Simulation summary

hexagonal PbTaSe$_2$ (space group P$\bar{6}$m2), r2SCAN structure by DFT-r2SCAN (remark: the lattice has imaginary phonons at 295 K in one or more functionals) → G/A (ballistic) across (0001) 0.156 ×10¹⁵ S/m², G/A (ballistic) across (10$\bar{1}$0) 0.448 ×10¹⁵ S/m², G/A (ballistic) across (11$\bar{2}$0) 0.431 ×10¹⁵ S/m², G/A (ballistic) across (10$\bar{1}$1) 0.444 ×10¹⁵ S/m²
hexagonal LiIr (space group P$\bar{6}$m2) by DFT-r2SCAN (remark: not checked against measurements) → G/A (ballistic) across (0001) 0.0720 ×10¹⁵ S/m², G/A (ballistic) across (10$\bar{1}$0) 1.16 ×10¹⁵ S/m², G/A (ballistic) across (11$\bar{2}$0) 1.22 ×10¹⁵ S/m², G/A (ballistic) across (10$\bar{1}$1) 1.02 ×10¹⁵ S/m², orientation-averaged ballistic conductance per unit area 0.937 ×10¹⁵ S/m²
Heusler Pd2ZrAl (space group Fm-3m), r2SCAN structure by DFT-PBEsol (remark: the lattice has imaginary phonons at 295 K in one or more functionals) → G/A (ballistic) across (001) 0.610 ×10¹⁵ S/m², G/A (ballistic) across (110) 0.676 ×10¹⁵ S/m², G/A (ballistic) across (111) 0.729 ×10¹⁵ S/m²
CrB-type vanadium monoboride, r2SCAN structure, axes c < a < b by DFT-r2SCAN → G/A (ballistic) across (111) 0.541 ×10¹⁵ S/m²
orthorhombic Ca$_3$Tl$_5$ (space group Cmcm), r2SCAN structure, axes b < a < c by r²SCAN + spin-orbit coupling → G/A (ballistic) across (111) 0.225 ×10¹⁵ S/m²
rhombohedral BaCu$_2$Ga (space group R$\bar{3}$m), r2SCAN structure by DFT-HSE06 → G/A (ballistic) across (0001) 0.193 ×10¹⁵ S/m², G/A (ballistic) across (10$\bar{1}$0) 0.626 ×10¹⁵ S/m², G/A (ballistic) across (11$\bar{2}$0) 0.608 ×10¹⁵ S/m², G/A (ballistic) across (10$\bar{1}$1) 0.616 ×10¹⁵ S/m²
orthorhombic Y$_2$Ru$_3$Ge$_5$ (space group Ibam), r2SCAN structure, axes c < a < b by DFT-r2SCAN → G/A (ballistic) across (111) 0.106 ×10¹⁵ S/m²
trigonal MoNiP$_8$ (space group P$\bar{3}$1c), r2SCAN structure by DFT-r2SCAN → G/A (ballistic) across (0001) 0.111 ×10¹⁵ S/m², G/A (ballistic) across (10$\bar{1}$0) 0.0779 ×10¹⁵ S/m², G/A (ballistic) across (11$\bar{2}$0) 0.0799 ×10¹⁵ S/m², G/A (ballistic) across (10$\bar{1}$1) 0.0895 ×10¹⁵ S/m²
orthorhombic Ca$_3$Pd (space group Pnma), r2SCAN structure, axes c < a < b by DFT-PBEsol → G/A (ballistic) across (001) 0.289 ×10¹⁵ S/m², G/A (ballistic) across (100) 0.260 ×10¹⁵ S/m², G/A (ballistic) across (010) 0.210 ×10¹⁵ S/m², G/A (ballistic) across (110) 0.251 ×10¹⁵ S/m², G/A (ballistic) across (101) 0.266 ×10¹⁵ S/m², G/A (ballistic) across (011) 0.268 ×10¹⁵ S/m²
orthorhombic Ba$_2$Bi$_3$ (space group Immm), r2SCAN structure, axes a < b < c by DFT-PBEsol (remark: without dispersion, so weakly bound layers or chains may lie too far apart) → G/A (ballistic) across (111) 0.291 ×10¹⁵ S/m²
VIr3 (space group Pm-3m), r2SCAN structure by DFT-PBEsol → G/A (ballistic) across (001) 0.740 ×10¹⁵ S/m², G/A (ballistic) across (110) 0.714 ×10¹⁵ S/m², G/A (ballistic) across (111) 0.729 ×10¹⁵ S/m²
hexagonal Mg$_3$In (space group P6$_3$/mmc), r2SCAN structure by DFT-PBEsol → G/A (ballistic) across (0001) 0.762 ×10¹⁵ S/m², G/A (ballistic) across (10$\bar{1}$0) 0.712 ×10¹⁵ S/m², G/A (ballistic) across (11$\bar{2}$0) 0.732 ×10¹⁵ S/m², G/A (ballistic) across (10$\bar{1}$1) 0.760 ×10¹⁵ S/m²
A15 Nb$_3$Ir, r2SCAN structure by DFT-HSE06 → G/A (ballistic) across (001) 0.437 ×10¹⁵ S/m², G/A (ballistic) across (110) 0.449 ×10¹⁵ S/m², G/A (ballistic) across (111) 0.467 ×10¹⁵ S/m²
KAu5 (space group P6/mmm), r2SCAN structure by LAK → G/A (ballistic) across (0001) 0.524 ×10¹⁵ S/m², G/A (ballistic) across (10$\bar{1}$0) 0.377 ×10¹⁵ S/m², G/A (ballistic) across (11$\bar{2}$0) 0.384 ×10¹⁵ S/m², G/A (ballistic) across (10$\bar{1}$1) 0.495 ×10¹⁵ S/m²
Y4PdGa12 (space group Im-3m), r2SCAN structure by r²SCAN + spin-orbit coupling → G/A (ballistic) across (001) 0.278 ×10¹⁵ S/m², G/A (ballistic) across (110) 0.277 ×10¹⁵ S/m², G/A (ballistic) across (111) 0.284 ×10¹⁵ S/m²
tetragonal BaAu$_2$Sn$_2$ (space group P4/nmm), r2SCAN structure by DFT-r2SCAN → G/A (ballistic) across (001) 0.283 ×10¹⁵ S/m², G/A (ballistic) across (100) 0.540 ×10¹⁵ S/m², G/A (ballistic) across (110) 0.524 ×10¹⁵ S/m², G/A (ballistic) across (101) 0.520 ×10¹⁵ S/m², G/A (ballistic) across (111) 0.512 ×10¹⁵ S/m²
LaNiSb (space group P63/mmc), r2SCAN structure by DFT-r2SCAN → G/A (ballistic) across (0001) 0.109 ×10¹⁵ S/m², G/A (ballistic) across (10$\bar{1}$0) 0.216 ×10¹⁵ S/m², G/A (ballistic) across (11$\bar{2}$0) 0.213 ×10¹⁵ S/m², G/A (ballistic) across (10$\bar{1}$1) 0.206 ×10¹⁵ S/m²
pyrite-type copper ditelluride, r2SCAN structure by DFT-HSE06 → G/A (ballistic) across (001) 0.379 ×10¹⁵ S/m², G/A (ballistic) across (110) 0.386 ×10¹⁵ S/m², G/A (ballistic) across (111) 0.393 ×10¹⁵ S/m²
SrCu2Sb2 (space group P4/nmm), r2SCAN structure by LAK → G/A (ballistic) across (001) 0.189 ×10¹⁵ S/m², G/A (ballistic) across (100) 0.487 ×10¹⁵ S/m², G/A (ballistic) across (110) 0.424 ×10¹⁵ S/m², G/A (ballistic) across (101) 0.458 ×10¹⁵ S/m², G/A (ballistic) across (111) 0.414 ×10¹⁵ S/m²
L21 Ni$_2$HfAl by DFT-r2SCAN (remark: not checked against measurements) → G/A (ballistic) across (001) 0.693 ×10¹⁵ S/m², G/A (ballistic) across (110) 0.792 ×10¹⁵ S/m², G/A (ballistic) across (111) 0.856 ×10¹⁵ S/m², orientation-averaged ballistic conductance per unit area 0.793 ×10¹⁵ S/m²
orthorhombic LuPd$_2$Ge (space group Pnma), r2SCAN structure, axes c < b < a by DFT-r2SCAN → G/A (ballistic) across (111) 0.227 ×10¹⁵ S/m²
rhombohedral KCu$_4$Sb$_2$ (space group R$\bar{3}$m), r2SCAN structure by r²SCAN + spin-orbit coupling → G/A (ballistic) across (0001) 0.0236 ×10¹⁵ S/m², G/A (ballistic) across (10$\bar{1}$0) 0.425 ×10¹⁵ S/m², G/A (ballistic) across (11$\bar{2}$0) 0.403 ×10¹⁵ S/m², G/A (ballistic) across (10$\bar{1}$1) 0.421 ×10¹⁵ S/m²
HfNiGa (space group P-62m), r2SCAN structure by DFT-HSE06 → G/A (ballistic) across (0001) 0.578 ×10¹⁵ S/m², G/A (ballistic) across (10$\bar{1}$0) 0.0647 ×10¹⁵ S/m², G/A (ballistic) across (11$\bar{2}$0) 0.0642 ×10¹⁵ S/m², G/A (ballistic) across (10$\bar{1}$1) 0.501 ×10¹⁵ S/m²
SrPtIn4 (space group Cmcm), r2SCAN structure, axes a < c < b by DFT-r2SCAN → G/A (ballistic) across (111) 0.462 ×10¹⁵ S/m²